First-principles data

an O vacancy in a stack of monoclinic HfO2(001) between Ti3AlC(001) electrodes, 8.7 Å from the electrode's outer plane at interface 1, in the monoclinic HfO2, at a site bonded to 3 Hf, 7.5×10¹³ per cm² by r2SCAN (remark: one site in one model) → charge state adopted at the electrode's Fermi energy 0.00 e, number of electrons transferred from the defect to the electrode (Bader) 0.01, shortest Hf–Hf interatomic distance across the vacancy 3.33 angstrom
reaction Ir(cyclo[C(CHCH3)CHCHCHCH])(cod)* → Ir(cod)* + cyclo[C(CHCH3)CHCHCHCH]* on Si-terminated IrSi(011) (axes b < a < c), cod: 1,5-cyclooctadiene by r2SCAN+rVV10//rev-vdW-DF2 (remark: this method puts whole depositions too far uphill) → reaction energy at infinite separation of the adsorbed species -1.15 eV
bare α-Al2O3 (0001) substrate, Cl atom (bonded to Al of the surface) of reacted HCl (split into Cl (on Al) and H (on O)), adsorption density 0.73 nm⁻² by r2SCAN on r2SCAN+rVV10 geometries (remark: other products may be lower) → Bader effective charge of chlorine in the ground state -0.83 e, net Bader charge of the core-ionized chlorine atom, core-hole charge included 0.04 e, extra electrons in the adsorbate's Bader volumes with the core hole relative to the ground state (overestimate of charge transfer) 0.13
H-terminated Si(100)-(2×1) (one H per dimer atom), etch step (*Si)2(*SiH)Si(NH2) + H2O(g) → (*Si)2Si(NH2)(OH) + *SiH2 (H2O breaking the Si-Si dimer bond), lateral cell size: 1.18 nm² by HSE06-D3(BJ)//r2SCAN+rVV10 with a ωB97M-V cluster correction (remark: not checked against measurements) → reactant adsorption energy (negative if bound) -0.30 eV, ΔE_rxn from isolated reactants to product -1.12 eV
carbon (C) (space group Fd-3m), substitutional cobalt dopant, charge state +1 by PBEsol (remark: from a small supercell, whose images affect the defect strongly) → on-site IFC of Co (isotropic) 38.8 eV/Å²
one Bi atom on free-standing monolayer 1H-MoSe2 with a vacancy of one Mo and all its six Se neighbours by r2SCAN+rVV10 (remark: this method missed its lab check; the empty opening is metastable) → E_b at the lowest-energy site, relative to the free atom (positive = bound) 5.77 eV, most favorable site energy measured from bulk bismuth -3.22 eV, energy at the most stable site relative to an adatom on the pristine sheet -5.44 eV
Ni_6 cluster adsorbed on Ag(111), lowest total energy among the structures sampled, no cluster-surface reaction by r2SCAN+rVV10 (remark: this method missed its lab check) → energy gain per atom on clustering of isolated adatoms (positive if clustering is favorable) 0.87 eV, binding energy of one atom to the rest of the adsorbed cluster, relative to an isolated adatom (positive if bound) 1.06 eV, excess energy per atom relative to the bulk metal 1.37 eV, cohesive energy per atom of the adsorbed cluster, including its bonding to the surface, vs. free atoms (positive = bound) 3.48 eV, dissociation energy into adsorbed 4-atom and 2-atom clusters 1.85 eV, dissociation energy into adsorbed 3-atom and 3-atom clusters 1.57 eV
wet-etch step in which aqueous OH⁻ breaks the W-O bond of the WO3 cluster model WO2(OH)-OWO2OH, 1 further explicit water, etchant at 1 mol/L, hydrolysis by PBE0-D3(BJ)/SMD//B3LYP-D4 (remark: this method missed its lab check; the change with temperature is unreliable; the metal has fewer neighbors than in many solids, so may react far more easily than its film; the metal may hold too few waters; with so few waters the separated reactants lie too high, so the etchant seems too reactive; ωB97M-V's barriers on metals are below measured ones; forms with a further bridge, which can be much lower, were left out) → log₁₀(k_TST/s⁻¹) per bond (80 °C, [etchant] = 1 M) 10.6
H_i in a-In-Zn-O (In:Zn = 1:2), charge state q = +1, hydroxyl with r(O–Zn) = 2.05, 2.10 Å, r(O–In) = 2.30 Å and r(H···O) = 2.44 Å to the next O by r2SCAN (remark: a learned potential made the glass; this method's wavenumbers just missed their lab check) → ω(O-H), harmonic stretch 3677 cm-1, d_O-H 0.969 angstrom, Bader atomic charge of H 0.55 e
bare C54-TiSi2(001) versus amorphous SiO2 with 4.1 OH per nm², initial uptake of HfCl4 with no inhibitor, precursor at 10 Pa by transition-state theory on rev-vdW-DF2//r2SCAN+rVV10 (no better than guessing on published processes) (remark: this method missed its lab check on sticking probabilities; first steps on ideal surfaces, not a film's selectivity; one patch of a glass that a learned potential made; the slab has a lower form; this approach missed its lab check on selectivity; uptake on TiSi2(001) may be too high) → log₁₀ of the uptake-rate ratio of TiSi2(001) to SiO2 at 150 °C 0.1, log₁₀ of the uptake-rate ratio of TiSi2(001) to SiO2 at 250 °C 0.4, log₁₀ of the uptake-rate ratio of TiSi2(001) to SiO2 at 350 °C 1.0
Mg-Ti co-doped wurtzite AlN with 8.33% Mg and 8.33% Ti on the cation sites, fully relaxed, single Al40Mg4Ti4N48 SQS by LDA (remark: the same calculation in r2SCAN+rVV10 missed its lab check) → piezoelectric coupling coefficient k_t^2 11.9 %
bare TiN(100), bis(tert-butylimido)bis(dimethylamido)molybdenum adsorbed on a full inhibitor layer of butanethiol (bound by BuSH → C4H9S* + ½ H2; 5.6 per nm²), 1.78 nm² cell by rev-vdW-DF2//r2SCAN+rVV10 (remark: not checked against measurements; the reference layer relaxed to a lower form) → adsorption energy of the intact molecule, negative when bound -0.50 eV
bixbyite In2O3 (space group Ia-3), Zn on In's site next to a vacancy of In, charge -1, spin 1/2, on the In site with 6 O at a mean 2.18 Å and the In site with 6 O at a mean 2.19 Å, about C1 symmetry, nucleus: In with 6 O at 2.11 to 2.47 Å, 2.47 Å from the atom with the most spin by r2SCAN on HSE06 geometries → indium-115 quadrupole coupling constant eQV_zz/h 276 MHz, spin density integrated over the atom's Voronoi cell -0.002 electrons
the reaction SiHBr3* → SiBr3* + H* on W(110) by rev-vdW-DF2 (remark: this method missed its lab check; it probably has a faster way to split; the saddle is mainly another motion than the bond's breaking) → intrinsic activation energy of the surface step, from the adsorbed reactant 0.19 eV, transition-state energy relative to the gas-phase reactant -0.74 eV
amorphous InGaZnO_x (In/Ga/Zn molar ratio 1/3/6), Zn atom (bonded to 4 O; 3.63 Å from the defect) at an O vacancy (charge 0; the missing O was bonded to 1 In, 2 Ga and 1 Zn; nearest metals Ga at 1.7 Å, Ga at 1.7 Å, Zn at 1.8 Å, In at 2.7 Å and Ga at 3.2 Å) by r2SCAN (remark: such values missed their lab check; a learned potential made the glass) → QCC C_Q for Zn-67 33.5 MHz, asymmetry η_Q of the quadrupole coupling tensor 0.58
HfO2:Ce (Pca2₁, Ce on 3.12% of cation sites), 0 GPa, one Hf31CeO64 quasirandom supercell, spatially uniform +P to −P switching, cross-plane oxygen motion through Pbcm by r2SCAN (remark: not checked against measurements) → polarization switching barrier 179.7 meV per formula unit, energy of the polarization-reversed state with respect to the starting state, for a fixed dopant arrangement -0.1 meV per formula unit, spontaneous polarization P_s (half the switched charge along c) 69.9 μC/cm²